[a mean-field microkinetic model on r2SCAN+rVV10//rev-vdW-DF2 (worse than guessing on published processes)] thermal ALD of Cu on Cu(111) from [Cu(iPr-amd)]2, then HI, then H2, doses: 10 Pa for 2 s then 100 Pa for 10 s then 100 Pa for 10 s, with 5 s purges, iPr-amd: N,N'-diisopropylacetamidinate (remark: this model missed its lab check; the precursor already loosens a ligand as it lands; the model has no sink for the precursor's carbon, so any that stays limits growth; unlimited, CVD-like growth from an endless supply of gas): net Cu growth per cycle (100 °C) = 16 atoms/nm², net Cu growth per cycle (200 °C) = 6000 atoms/nm²